First-principles data

Crystal; Space group; Case; Functional; Remark; Result
GaS; R-3m; substitutional Te on the S site, on 1 of 26 sublattice sites; DFT (LDA); doubtful: it includes the strain energy of another functional's geometry; ΔE_sub 1.15 eV
O3SrV; P21/m; (010) face, film 7.9 angstroms in thickness; DFT (LDA); doubtful: it includes the strain energy of another functional's geometry; surface energy 0.87 J/m2
FeSi; Pm-3m; Bi substituting for Si, 1 in 16; DFT-PBEsol; -; ΔE_sub 5.85 eV
MoPt4; I4/mmm; (110) face, film 7.7 angstroms in thickness; DFT-r2SCAN; -; density of electronic states g(E) within roughly 0.2 eV on either side of the Fermi level 1.003 states/eV per atom
2H-BaNiO3; -; substitutional Rh on the Ni site, on 1 of 6 sublattice sites; PBEsol+DMFT; -; "largest long-lived d-shell local moment in the paramagnetic state 0.682 μB; largest instantaneous d-shell moment m_inst 1.406 μB"
Y2CuO4; Cmce; (110) surface, 12.3 Å film; DFT-r2SCAN; -; work function 4.68 eV
CsNaO3Ti; Cmcm; substitutional Ga on the Ti site, on 1 of 8 sublattice sites; r2SCAN+D3(BJ); -; "net spin magnetisation per cell 1 μB; largest local spin magnetic moment μ_spin 0.767 μB"
GePdS2Se; C2/m; substitutional P on the S site (2-fold site), on 1 of 12 sublattice sites; DFT-HSE06; -; "calculated max. energy gap near E_F 1.396 eV; calculated HOMO-LUMO energy gap ΔE_HL 1.396 eV; net spin magnetisation per cell 1 μB; largest local spin magnetic moment μ_spin 0.369 μB"
Hf2VSe3Te3; Cm; sheet, 2 layers; HSE06+D3(BJ); -; calculated energy band gap 0.00 eV
MgPt2; I41/amd; -; DFT-HSE06; -; density of electronic states g(E) within roughly 0.4 eV on either side of the Fermi level 0.314 states/eV per atom
Cr4Fe5; I4/mmm; -; r2SCAN+rVV10; -; "density of electronic states g(E) within roughly 0.4 eV on either side of the Fermi level 0.650 states/eV per atom; degree of spin polarisation around E_F 21.03 %; largest local spin magnetic moment μ_spin 2.569 μB"
Au3Sr; R-3m; (11-20) face, film 4.7 angstroms in thickness; vdW-DF3-opt1; doubtful: it includes the strain energy of another functional's geometry; surface energy 0.87 J/m2